GaN, gallium-site aluminum adjacent to gallium-site lithium, total spin moment of 1 μB in the -1 charge state and 0 μB in the -2 charge state / HISS (remark: such values missed their lab check) / vertical photoluminescence energy for electron capture at charge -1: 1.55 eV / vertical excitation energy from the defect level to the CBM, initial charge state -2: 3.30 eV / Eem for hole capture at q = -2 (vertical, if radiative): 0.75 eV / vertical photoionization energy for hole emission from charge state -1: 2.51 eV
amorphous GaZnO_x (Ga/Zn = 2/1), O atom (of a hydroxyl; neighbours Ga at 1.91 Å (which has 5 O), Zn at 1.93 Å (4 O); H at 0.984 Å; 0.98 Å from the defect) at interstitial H (charge +1; as a hydroxyl; nearest metals Ga at 2.4 Å, Ga at 2.5 Å, Zn at 2.5 Å, Ga at 2.6 Å and Ga at 3.4 Å) / r2SCAN with half a core hole (remark: such values missed their lab check; a learned potential made the glass; includes a lasting rearrangement of the glass) / E_onset(with defect) − E_onset(without defect) for the same atom's O K-edge absorption: 1.52 eV / O K-edge absorption centroid shift relative to the same atom without the defect: 1.54 eV
SiH3N(CH3)2* dissociation to N(CH3)2* and SiH3* on the Si-terminated TaSi2(10-12) surface at a precoverage of 7.9 Br nm⁻², surface cell area 1.53 nm² / harmonic transition-state theory on optB88-vdW//rev-vdW-DF2 (remark: the same calculation in rev-vdW-DF2 missed its lab check on clean surfaces' barriers; the surface itself rearranges; an adsorbed state may be short-lived; it may split as it lands; the layer has a lower arrangement that the search missed; the saddle has no imaginary mode on a rigid slab; the layer rearranges into a higher form than its reference, and a lower one may exist; may include a further rebuilding of the surface; a lower path, on which other bonds change too, may exist; may be too fast, as any rise to the separated fragments isn't counted) / log10 of the forward rate constant in s⁻¹ at 200 °C: -32.2 / log10 of the forward rate constant in s⁻¹ at 300 °C: -25.1 / log10 of the forward rate constant in s⁻¹ at 400 °C: -20.0
reaction Ru(CH2CHCHCH2)(PhEt)* → Ru(CH2CHCHCH)(PhEt)* + H* on Ru(0001) precovered with 3.8 NH per nm², 1.59 nm² cell, PhEt: ethylbenzene / harmonic transition-state theory on rev-vdW-DF2 (remark: this method missed its lab check on clean surfaces' barriers; a bond is so stretched that an adsorbate may be little more than its pieces; may be too fast, as any rise to the separated fragments isn't counted) / log10 of the forward rate constant in s⁻¹ at 200 °C: 7.8 / log10 of the forward rate constant in s⁻¹ at 300 °C: 8.6 / log10 of the forward rate constant in s⁻¹ at 400 °C: 9.2
formation of Mo(C6H6)(SiH3)2(CO)2 from Mo(C6H6)(CO)2 and Si2H6 by gas-phase oxidative addition / PBE0-D3(BJ)//ωB97X-D3(BJ) (remark: the same calculation in ωB97M-V missed its lab check on transition metals' reaction enthalpies; the path may end in a higher isomer of the product) / enthalpy change of the reaction at 298 K: -179.3 kJ mol⁻¹
SiH2I2* dissociating to SiHI2* and H* on δ-Ni2Si(100) (b < a < c), Ni-terminated and precovered with 22.9 Ni/nm², surface cell area 1.05 nm² / harmonic transition-state theory on RPBE//rev-vdW-DF2 (remark: it may split as it lands; the saddle is mainly another motion than the bond's breaking; further bonds break past the saddle) / log10 of the forward rate constant in s⁻¹ at 200 °C: 11.5 / log10 of the forward rate constant in s⁻¹ at 300 °C: 11.7 / log10 of the forward rate constant in s⁻¹ at 400 °C: 11.8
V_O defect in amorphous Sn-Zn oxide, Sn/Zn = 2/1, EF = E_CBM, μ = ½E(O2) / HSE06 (relaxed in HSE06) (remark: a learned potential made the glass; not checked against measurements) / σ(E_f) over sites, q = +2: 0.67 eV
BN (F-43m), boron-site carbon adjacent to boron-site carbon, charge -1, spin 1/2, about C1 symmetry, nucleus: B with 4 N at 1.47 to 1.58 Å, 2.86 Å from the atom with the most spin / PBEsol on HSE06 geometries (remark: this charge is never the stable one) / a_iso(¹¹B): -6.26 MHz / A_dip(¹¹B) (A∥ = A_iso + 2A_dip): 1.46 MHz / nuclear quadrupole coupling constant of ¹¹B: -0.80 MHz / atomic spin population (Voronoi partitioning): 0.010 electrons
α-Al2O3, aluminum-site gallium adjacent to the copper interstitial, defect charge 0, electron spin 1/2, point symmetry ~C3 / r2SCAN on HSE06 geometries (remark: this charge is never the stable one) / total aluminum spin population: 0.02 electrons / total copper spin population: 0.17 electrons / total gallium spin population: 0.33 electrons / total oxygen spin population: 0.49 electrons
amorphous In2O3, O atom (bonded to 4 In; 3.05 Å from the defect) at interstitial H (charge -1; as H on metal; nearest metals In at 1.7 Å, In at 3.1 Å, In at 3.1 Å, In at 3.2 Å and In at 3.5 Å) / LAK on r2SCAN geometries (remark: such values missed their lab check; a learned potential made the glass; usually not the lowest form at this charge; includes a lasting rearrangement of the glass) / ¹⁷O NMR quadrupolar coupling parameter C_Q: 2.31 MHz
hexafluorobutadiene adsorbed on bare β-Si3N4(0001), 0.67 intact molecules per nm² / r2SCAN+rVV10 (remark: the surface is metastable, as it has a lower form; at best metastable, as a reacted form is lower in r2SCAN+rVV10) / substrate deformation energy E_def,sub: 1.25 eV / deformation energy of the adsorbate: 4.42 eV / interaction energy between the deformed adsorbate and the deformed surface: -8.75 eV / nonlocal dispersion contribution to the adsorption energy: -0.46 eV
[Fe(C6H4O2)2]2- (solvent: water), square planar, quintet, ligand bound by 4 phenolic O; ligand, in any protonation state: catecholate / B3LYP-D4/C-PCM with no outer waters / r(Fe–O_phenolic): 2.017 Å
amorphous InZnO_x (In/Zn = 1/5), Zn atom (bonded to 4 O; to 5 O without the defect; 3.23 Å from the defect) at interstitial H (charge -1; as H on metal; nearest metals Zn at 1.6 Å, Zn at 1.7 Å, Zn at 2.9 Å, Zn at 3.2 Å and Zn at 3.2 Å) / HSE06 on r2SCAN geometries (remark: such values missed their lab check; a learned potential made the glass; usually not the lowest form at this charge; includes a lasting rearrangement of the glass) / ⁶⁷Zn NQCC (C_Q): -20.8 MHz
β-Ga2O3 (C2/m), oxygen-site sulfur adjacent to gallium-site zinc, charge-state-specific ground-state geometry / r2SCAN (remark: not checked against measurements) / lowest principal value of the elastic dipole tensor for q = -1, EF = E_VBM (positive = expansive): 12.7 eV / middle eigenvalue of the elastic dipole tensor, charge state -1, EF at the valence band maximum (positive for lattice expansion): 15.7 eV / largest principal value of the elastic dipole tensor in charge state -1 with the Fermi level at the VBM (positive for lattice expansion): 18.2 eV
cyclo[CH2CH2CH2CH2CH2CH2CHCH] surface species on iridium (100) / rev-vdW-DF2 (remark: this method missed its lab check on binding energies) / free energy of adsorption with harmonic vibrational contributions at 200 °C and 10 Pa: -0.68 eV / free energy of adsorption with harmonic vibrational contributions at 300 °C and 10 Pa: -0.39 eV / free energy of adsorption with harmonic vibrational contributions at 400 °C and 10 Pa: -0.11 eV
4H-SiC, carbon-site phosphorus adjacent to silicon-site vanadium, 4H polytype, charge +1, spin 1/2, on the quasi-cubic site of C and the quasi-cubic site of Si, about Cs symmetry, nucleus: Si with 3 C at 1.86 to 1.87 Å and 1 P at 2.17 Å, 3.76 Å from the atom with the most spin, mean of 2 alike / PBEsol on HSE06 geometries / atomic spin population (Voronoi partitioning): 0.009 electrons
F-decorated O vacancy near the interface of amorphous HfO2 on amorphous Al2O3, d_int = 1.9 Å (in a-HfO2, from interface #1) / HSE06 (remark: one site in one model; not checked against measurements) / dissociation energy for release of a free F atom, defect charge q = 0 in both initial and final states: 6.47 eV / dissociation energy for release of a free F atom, defect charge q = -1 in both initial and final states: 6.49 eV / detachment energy of fluorine as a free atom when the Fermi level lies at the conduction band edge of amorphous HfO2: 5.39 eV
amorphous GeS2, one Cl2 molecule, at one cell's bottleneck, centred 2.29 Å from the nearest atom of the undisturbed glass, closest contact Cl to S 2.82 Å / r2SCAN+rVV10 (remark: not checked against measurements; a learned potential made the glass; for the intact gas, which may also react with the glass) / gas permeation barrier, taken as the maximum insertion energy along the easiest path through the glass with respect to the free gas: 1.01 eV / overall diffusion barrier along the optimal minimum-energy path (MEP) through the glass, referenced to the lowest-energy site: 1.58 eV / ΔE_ZPE for the barrier to permeation: 0.03 eV
CdTe, tellurium-site phosphorus, charge-state-specific ground-state geometry / HSE06 (remark: not checked against measurements) / change in charged-state formation energy at EF = VBM, q = -1, hydrostatic ΔV/V = -1.5%: -89 meV / change in charged-state formation energy at EF = VBM, q = -1, hydrostatic ΔV/V = +1.5%: 84 meV / ΔE_form (-2% biaxial strain, (001) plane, q = -1, EF at VBM): -137 meV / ΔE_form (+2% biaxial strain, (001) plane, q = -1, EF at VBM): -11 meV / formation energy change ΔE_form at the VBM for defect charge -1 (uniaxial stress ∥ [110], -1% strain): -60 meV / formation energy change ΔE_form at the VBM for defect charge -1 (uniaxial stress ∥ [110], +1% strain): -4 meV
GaMe3 adsorbed on AlN(10-10), with one NH2 on each top Al and one H on each top N, coverage 1.08 per nm², intact / r2SCAN+rVV10 / d_min(Ga_ads-N_surf): 2.14 Å / maximum change in Ga–C bond length upon adsorption: 0.037 Å
F-terminated m-ZrO2(-111) (18.0 F nm⁻²), reaction Zr* + 4 F* + 3 Htfac(g) → Zr vacancy + ZrF(tfac)3(g) + 3 HF(g) (tfac = trifluoroacetylacetonate) at a top Zr atom (originally bonded to 6 F; already out on the surface, 6.4 Å from its lattice site), reconstructed surface, 1.33 nm² cell / rev-vdW-DF2//r2SCAN+rVV10 (remark: r2SCAN+rVV10 missed its lab check on which materials etch; the surface has many rebuilt forms, and lower ones may exist; the surface is metastable, as it has a lower form) / overall reaction energy per removed atom: 1.99 eV
ordered In0.5Al0.5P (P-4m2), aluminum-site zinc / DD-RSH-CAM (remark: may be too deep; this method missed its lab check) / (0/1−) CTL above the VBM: 0.29 eV / (0/1−) CTL below the CBM: 2.08 eV
hexagonal La2O3, lanthanum-site yttrium adjacent to lanthanum-site yttrium, charge 0, atom: Y with 7 O at 2.24 to 2.74 Å, part of the defect / r2SCAN ΔSCF (remark: such values missed their lab check, which had only other elements) / Y 3d core-level shift with respect to Y_La in the 0 charge state: -0.03 eV / Y 3d initial-state CLS vs. Y_La (q = 0): -0.05 eV / final-state relaxation contribution to the Y 3d BE shift (reference: Y on the La sublattice at charge 0): 0.02 eV
(110) ZnF2, reaction Zn(CH3COO)* + F* + CH3COOH(g) → Zn(CH3COO)2* + HF(g) at a top Zn atom (originally bonded to 5 F), 1.65 nm² surface cell / ωB97M-V//r2SCAN+rVV10 (remark: not checked against measurements; a state may be metastable) / ΔE_rxn for the ligand-uptake step: -0.32 eV